Calculations on RbPd$_{3}$O$_{6}$ [C2/m] with DFT-r2SCAN yield a shear elastic modulus of 25 GPa and an elastic modulus (E) of 64 GPa.
Calculations on the (100) surface plane of Fe$_{2}$Co$_{5}$Sn [Pbam] with DFT-r2SCAN (remark: perhaps lowered by a distortion) yield an E$_{surf}$ of 1.44 J/m2.
With r²SCAN+rVV10, we obtain for Mg$_{2}$HgTe$_{3}$ [Cc] a D$_{calc}$ of 5.17 g/cm3, a signed distance to the hull of all other phases (positive above) of 12 meV per atom and a cohesive energy per atom of 2.69 eV atom⁻¹.
With DFT-r2SCAN, we obtain for K2Zn3Se4 [Ibam] a total magnetic moment per atom of 0.00 μ_B/atom.
With DFT-r2SCAN, we obtain for Ba$_{8}$Sr$_{8}$Ca$_{7}$ZnMo$_{8}$O$_{48}$ [F-43m] a D$_{calc}$ of 5.37 g/cm3, a signed distance to the hull of all other phases (positive above) of 38 meV per atom and a cohesive energy per atom of 5.70 eV atom⁻¹.
Calculations on a substitutional Ga impurity at the Ge site in MgGeP$_{2}$ [I-42d] with the study of a defect in DD-RSH-CAM (with r²SCAN's lattice and size correction) yield a DD-RSH-CAM donor transition level below the conduction band minimum of 1.95 eV, a defect acceptor ionization energy E$_{A}$ − E$_{V}$ from DD-RSH-CAM of 0.29 eV and a depth of the deepest CTL from the closest band edge (DD-RSH-CAM functional) of 0.29 eV.
With DFT-r2SCAN, we obtain for Zr$_{4}$N [Cmce] an average volume per atom of 19.5 Å3/atom.
With DFT-r2SCAN, we obtain for La$_{3}$ZnN [Pnma] a ΔE$_{f}$ of -0.80 eV atom⁻¹.
Calculations on Nb$_{3}$Zn$_{2}$N [P4$_{1}$32] with DFT-r2SCAN yield an average volume per atom of 14.2 Å3/atom.
In the lab, Ti2AlN (P63/mmc) shows a density of 4.31 g/cm³ (ceramic). With DFT-r2SCAN, we obtain for Ti$_{2}$AlN [P6$_{3}$/mmc] a D$_{calc}$ of 4.35 g/cm3, a signed distance to the hull of all other phases (positive above) of -41 meV per atom, a cohesive energy per atom of 5.73 eV atom⁻¹ and a total DOS at the Fermi energy of 0.46 per eV per atom.
Calculations on the (11-23) surface plane of Ge$_{2}$P$_{2}$Se$_{5}$ [P-3m1] with r²SCAN+rVV10 (remark: perhaps lowered by a distortion) yield an E$_{surf}$ of 0.27 J/m2.
With DFT-HSE06, we obtain for Rb2SeS [Cmcm] a calculated direct band gap of 2.04 eV and a calculated SOC-corrected band gap of 2.03 eV.
Calculations on Y$_{2}$Co$_{2}$Ga [Immm] with DFT-r2SCAN yield a total magnetic moment per atom of 0.48 μ_B/atom.
With DFT-r2SCAN, we obtain for Sc4PdPt2 [R-3m] an average volume per atom of 19.5 Å3/atom.
With r²SCAN+rVV10, we obtain for Pt$_{2}$InSb [P-6m2] a shear elastic modulus of 47 GPa and an elastic modulus (E) of 128 GPa.
Calculations on the (110) surface of Y2Zr3Si4 [P41212] with r²SCAN+rVV10 yield an E$_{surf}$ of 1.80 J/m2.
With DFT-r2SCAN, we obtain for Mo$_{3}$Zn$_{3}$N [Fd-3m] a ΔE$_{f}$ of -0.23 eV atom⁻¹.
With DFT-r2SCAN, we obtain for LiSmO2 [P21/c] a bulk modulus B of 121 GPa.
Calculations on YSb3S6 [P21/m] with r²SCAN+rVV10 yield an average volume per atom of 24.4 Å3/atom.
With the study of adsorption in HSE06 (starting from r²SCAN's structures), we obtain for the (40-1) surface plane of NbW$_{4}$ [C2/m] an energy of adsorption of CO from the Heyd–Scuseria–Ernzerhof (HSE06) functional of -2.537 eV.
Calculations on Fe$_{64}$CoSi$_{63}$ [Pm-3m] with DFT-r2SCAN (remark: the magnetic order is undecided) yield a largest atomic magnetic moment of 1.73 Bohr magnetons, a net magnetization of 0.02 T and a magnitude of the spin polarisation P at the Fermi energy of 13 %.
Calculations on Cd$_{2}$SeS [I-42d] with r²SCAN+rVV10 yield an average volume per atom of 26.6 Å3/atom.
Calculations on Ga$_{2}$GeSe [I-42d] with DFT-HSE06 yield a calculated band-gap energy of 1.20 eV.
When SnS2 (CdI2 type, P-3m1) is measured, the band gap is 2.21 eV (indirect, optical absorption). With DFT-HSE06, we obtain for SnS$_{2}$ [I-42d] a calculated band-gap energy of 2.79 eV.
Calculations on Mg$_{7}$CdZn$_{8}$Si$_{16}$As$_{32}$ [I-4] (gap: own, wavelength: 589, thickness: 500) with r²SCAN with independent particles and r²SCANh's gap, at long wavelengths yield an index of refraction n(λ → ∞) at the independent-particle level of 3.07 and a long-wavelength birefringence in the independent-particle approximation of 0.019.
Measurements on CdAs2 (I4122) find a band gap of 1.0 eV (tetragonal) and a density of 5.8 g/cm³ (directly measured). With DFT-HSE06, we obtain for CdAs$_{2}$ [I4$_{1}$22] a calculated direct band gap of 1.50 eV, a calculated SOC-corrected band gap of 0.91 eV, a D$_{calc}$ of 5.70 g/cm3 and a signed distance to the hull of all other phases (positive above) of 6 meV per atom.
Calculations on the (01-12) surface plane of Ir$_{2}$Pd [P-3m1] with DFT-r2SCAN yield an E$_{surf}$ of 2.36 J/m2.
With r²SCAN+rVV10, we obtain for the (012) surface plane of Sb$_{2}$OF$_{8}$ [P2/c] an E$_{surf}$ of 0.16 J/m2.
With the study of adsorption in HSE06 (starting from r²SCAN's structures), we obtain for the (010) surface plane of Ti$_{5}$Ir [Cmmm] a ΔE_H* (HSE06) of -1.218 eV.
Calculations on HfIr$_{2}$ [Cmmm] with DFT-r2SCAN yield a shear elastic modulus of 130 GPa and an elastic modulus (E) of 335 GPa.
With DFT-r2SCAN, we obtain for the (100) surface plane of rock-salt ScS a molecular NH$_{3}$ adsorption energy (DFT, r2SCAN) of -0.80 eV.
With r²SCAN, harmonic, we obtain for HfCu$_{6}$Si$_{2}$ [P4/mmm] a lowest zone-centre optical mode frequency calculated with r2SCAN (negative if imaginary) of 98 1/cm, a highest optical phonon frequency at the Gamma point calculated with r2SCAN without LO/TO splitting of 510 1/cm, a softest cell-doubling zone-boundary phonon in r2SCAN (imaginary frequencies given as negative) of 58 1/cm, a max. imag. phonon freq. (r2SCAN, listed as negative, 0 if none) of 0 1/cm, a highest phonon frequency calculated with r2SCAN of 515 1/cm and a mean vibrational frequency from the r²SCAN functional of 198 1/cm.